Calculations on CoH(PF3)4 adsorbed on Al/Co-terminated CoAl(110) precovered with 1.9 PF3 per nm² (1.6 nm² cell) with rev-vdW-DF2 yield a q_ads (Bader) of -0.12 e, a work function shift upon adsorption of -0.14 eV and a top harmonic vibrational frequency of the adsorbed species of 1915 cm^-1. With r²SCAN+rVV10//rev-vdW-DF2, we obtain for the step in which adsorbed NH3 and adsorbed O react to give adsorbed NH2 and adsorbed OH on Mo(110) (remark: the same calculation in rev-vdW-DF2 missed its lab check; the barrier may be too low, as DFT didn't follow the whole path; a lower minimum lies just before the saddle) a transition-state energy relative to the separately adsorbed reactants of 0.95 eV. With r²SCAN on PBEsol geometries, we obtain for vacancies created by randomly removing Nb atoms in hexagonal NbSi2 (P6222, no. 180) (defect-to-lattice-site ratio 12.2:100, corresponding to 37% of the niobium positions) a density of states at the Fermi level of 0.33 states/(eV atom). With CCSD(T)//ωB97X-D3(BJ), we obtain for gas-phase RhH(CO) fragmenting into Rh(CO) and atomic hydrogen (remark: not checked against measurements; some of this molecule's thresholds have a large triples correction) a bond dissociation energy at 0 K of 2.88 eV. Calculations on an O atom (bonded to 2 In and 2 Zn at 2.00 to 2.36 Å) in amorphous indium-zinc oxide (1:1 In:Zn) (defect-free, melt-quenched sample 1) with LAK on r²SCAN geometries (remark: such values missed their lab check; a learned potential made the glass) yield a C_Q(¹⁷O) of -2.70 MHz. Calculations on an isolated pair of neutral He and Mo atoms (lowest electronic state found, relative to the separate atoms) with scalar-relativistic Hartree-Fock (remark: not checked against measurements) yield an interaction energy ΔE_int at 1.3 Å of 6.758 eV, an interaction energy ΔE_int at 1.4 Å of 4.630 eV, an interaction energy ΔE_int at 1.5 Å of 3.225 eV, an interaction energy ΔE_int at 1.6 Å of 2.296 eV, an interaction energy ΔE_int at 1.8 Å of 1.258 eV and an interaction energy ΔE_int at 2 Å of 0.761 eV. Calculations on SF6 adsorbed on Si(100)-(2×1), with one F on each dimer atom (coverage 0.85 per nm², reacted: split into SF4 (unbound) and 2 × F (on Si), 2 S-F bonds opened) with HSE06-D3//r²SCAN+rVV10 (remark: not checked against measurements; other products may be lower) yield an energy of reactive adsorption from the gas phase, negative for exothermic adsorption of -3.81 eV. Calculations on a surface Zn atom (bonded to 4 O; 1.7 Å below the adsorbate-free surface's top heavy atom) beside intact adsorbed SiH3(NiPr2) on pristine am-InGaZnO4 surface (adsorbed at an areal density of 0.86/nm²) with r²SCAN ΔSCF on r²SCAN+rVV10 geometries (remark: its lab check passed, but had no case like this; one small patch, and a learned potential made the glass; partly dissociated, with a bond stretched by over 18%; its calibration, in a metal, may not carry over; at best metastable, as a reacted form is lower; a bond of the surface opens) yield a Zn 2p3/2 binding energy (referenced to the vacuum level of the adsorbate-free surface, calibrated to one measured line) of 1027.19 eV. Calculations on β1-NiZn (P4/mmm) ((001) top surface, current in that plane and perpendicular to [100], single crystal with fully diffuse surfaces) with r²SCAN + a Boltzmann size-effect model (remark: not checked against measurements; its bulk resistivity comes from a calculation that missed its lab check) yield a ρ(295 K) of a square wire, w = h = 5 nm of 43.8 μΩ-cm, a ρ(295 K) of a square wire, w = h = 10 nm of 24.5 μΩ-cm and a ρ(295 K) of a square wire, w = h = 20 nm of 14.5 μΩ-cm. With HSE06 (partly with r²SCAN force constants) + T-matrix and Boltzmann transport, we obtain for a F interstitial in cubic diamond (C) (charge state +1, free-carrier scattering neglected, defect concentration 1 × 10²⁰ cm⁻³) (remark: the same calculation in r2SCAN missed its lab check on dopants that give free carriers; from a small supercell, whose images affect the defect strongly; rough, as an atom is too loosely held to be harmonic) a phonon thermal conductivity at room temperature including only the defect's force-constant perturbation and not its mass of 979 W/m·K. Calculations on the reaction [C6H5N]H* + Hf(NMe2)4 → [C6H5N]Hf(NMe2)3* + HNMe2 (Hf(NMe2)4 = tetrakis(dimethylamido)hafnium) at a full inhibitor layer of aniline (bound by aniline → C6H6N* + ½ H2; 1.9 per nm²) on bare Ru(0001) surface (1.57 nm² surface unit cell, gas-phase pressure of 10 Pa) with transition-state theory on optB88-vdW//r²SCAN+rVV10 (remark: not checked against measurements; with estimated vibrations) yield a log10(k/s⁻¹) from the adsorbed state at 250 °C of 6.8. Calculations on the ligand transfer F* + CCl4 → Cl* + CFCl3, which hands Cl to a top Al atom (originally bonded to 3 O and 3 F) on fluorinated (0001)-oriented alpha-phase Al2O3, fluorine areal density 15.3×10¹⁴ cm⁻² (1.37 nm² surface cell) with transition-state theory on rev-vdW-DF2//r²SCAN+rVV10 (remark: r2SCAN+rVV10 missed its lab check on barriers; a lower path may exist; a surface atom is also pulled from its site; the products lie above the transition state) yield a lg(r/s⁻¹) per free surface site at 150 °C, starting from the gas at a pressure of 1 Torr of -24.8, a lg(r/s⁻¹) per free surface site at 250 °C, starting from the gas at a pressure of 1 Torr of -19.4, a lg(r/s⁻¹) per free surface site at 350 °C, starting from the gas at a pressure of 1 Torr of -15.7, a log10 of the rate constant (s⁻¹) from the adsorbed state at 150 °C of -16.5, a log10 of the rate constant (s⁻¹) from the adsorbed state at 250 °C of -10.7 and a log10 of the rate constant (s⁻¹) from the adsorbed state at 350 °C of -6.8. Calculations on the reaction OH* + H2 → H* + H2O on wurtzite CoO(0001) with 5.7 bridging OH per nm² (a model of cobalt's native oxide) (1.40 nm² cell) with rev-vdW-DF2//r²SCAN+rVV10 (remark: not checked against measurements; this method nearly closes the oxide's gap) yield an energy change of reaction from isolated reactants to adsorbed products of 0.00 eV, an overall energy change of reaction from isolated reactants to isolated products of 0.94 eV, a ΔE_rxn (separated reactants → separated products, surface annealed) of 0.51 eV and an E_des of the gaseous product of 0.94 eV. Calculations on C2H4* on mixed Ru/Si-terminated RuSi(110) (CsCl structure) with rev-vdW-DF2 yield a ΔZPVE on adsorption of 0.07 eV, a q_ads (Bader) of -0.10 e, an adsorption-induced work function change at a coverage of one adsorbate per 0.97 nm² of -0.44 eV and a top harmonic vibrational frequency of the adsorbed species of 3111 cm^-1. With CCSD(T)//ωB97X-D3(BJ), we obtain for the gas-phase dissociative electron attachment e⁻ + SeO2Br → SeO2 + Br⁻ (remark: not checked against measurements) a thermochemical threshold Eth(0 K) of -3.24 eV. With ωB97M-V/C-PCM//B3LYP-D4, we obtain for In-As bond breaking by H2O, with assistance from NH3, in the water-solvated In(OH)2(H2O)-AsH2 cluster model of InAs (3 additional explicit water molecules, 1 M etchant, pathway in which the metal first binds the incoming group) (remark: this method missed its lab check; includes the metal's uptake of water; the metal may hold too few waters) a G_rel of the reactant complex (RC) at 25 °C, with the infinitely separated reactants set to zero of -23.8 kJ mol⁻¹, an activation free energy from the separated reactants to the first transition state (In–N bond formation) at 25 °C of -7.2 kJ mol⁻¹, a G_rel of the 1st intermediate (intact bond, new metal-bound group other than H2O, T = 25 °C, referenced to separated reactants) of -33.3 kJ mol⁻¹, a G_rel of the 2nd TS (3 H transfers, T = 25 °C, zero at isolated reactants) of 90.8 kJ mol⁻¹, a free energy of intermediate 2, with the bond unbroken and a new non-aqua ligand on the metal centre, relative to the isolated reactants at 25 °C of 22.6 kJ mol⁻¹ and a ΔG(TS3, In–N cleavage) vs. separated reactants at 25 °C of 64.5 kJ mol⁻¹. With PBEsol on r²SCAN+rVV10 geometries, we obtain for oxygen-deficient Al-doped rutile TiO2 (2 Ti-site Al and 1 O vacancy in 8 f.u.) (lowest-energy arrangement considered, +2% biaxial epitaxial strain, (100) film, SG P1, axes as in ideal rutile) (remark: not checked against measurements) an avg. O Born effective charge (BEC, aa component) of -2.46 e, an average Born dynamical charge of O along b of -2.59 e and a site-averaged BEC of O along c of -2.99 e. Calculations on the second transition state in the aqueous oxidation of the Si-Si bond of Si(SiH3)2(OH)-SiH3 (a cluster model of silicon) by HO2⁻ (4 further explicit waters, etchant at 1 mol/L, multistep oxidation; at this point: Si-O forms, Si-Si breaks, O-O breaks and H transfer) with B3LYP-D4/C-PCM yield a Si–Si distance to the leaving group of 2.509 Å and a magnitude of the unstable-mode frequency of 425 cm^-1. Calculations on a free-standing (110) slab, 1.35 nm thick, of cubic Rh (Fm-3m, no. 225) (10-atomic-layer-thick film) with PBEsol on rescaled r²SCAN geometries (remark: this method missed its lab check on elements' work functions) yield a workfunction ϕ of 4.80 eV. With DD-RSH-CAM, we obtain for Zn replacing Al in cubic AlSb (F-43m, no. 216) (remark: spin-orbit coupling matters here, and is left out; may be too deep; this method missed its lab check) an acceptor ionization energy (0/1-) of 0.27 eV and a (0/1-) defect level below the bottom of the conduction band of 1.52 eV. In experiments on AlSb (F-43m), the defect level above the valence band is 33 meV (for Zn, acceptor, ionization energy) and the defect level above the valence band is 33 meV (for Zn, acceptor, ionisation energy). Calculations on monoclinic Mo2As3 (C2/m, no. 12) (r2SCAN-relaxed structure, b < c < a) with PBEsol + Boltzmann transport with a constant mean free path (remark: the same calculation in r2SCAN missed its lab check; so anisotropic that a polycrystal's value can lie far from the mean) yield a 295 K Hall concentration (unsigned, from the mean Hall coefficient) of 1.97 ×10²² cm⁻³ and a μH/λ at 295 K (mean free path λ in nm) of 1.01 cm2/V·s. With PBE0-D3(BJ)//ωB97X-D3(BJ), we obtain for gaseous AlMe3(NH3) (name: amminetrimethylaluminium) (remark: not checked against measurements) an IE_v of 8.67 eV and an AIE of 7.85 eV. With r²SCAN + spin-orbit coupling + Boltzmann transport with a constant mean free path, we obtain for monoclinic La4B2CI5 (C2/m, no. 12) (r2SCAN-relaxed structure, b < c < a) (remark: not checked against measurements; without dispersion, so weakly bound layers or chains may lie too far apart) an orbital magnetoresistance with the field perpendicular to the current (three-axis average, field × mean free path = 100 T nm) of 1.6 %, an orbital magnetoresistance with the field perpendicular to the current (three-axis average, field × mean free path = 1000 T nm) of 130 %, an ordinary (orbital) longitudinal magnetoresistance averaged over three axes at a field–mean-free-path product of 100 T nm of 0.98 % and an ordinary (orbital) longitudinal magnetoresistance averaged over three axes at a field–mean-free-path product of 1000 T nm of 42 %. Calculations on the CH2NCH/Cu(111) adsorption system with RPBE//rev-vdW-DF2 (remark: the same calculation in rev-vdW-DF2 missed its lab check) yield a reaction energy to form it from the gases CH4, NH3 and H2 of 4.91 eV.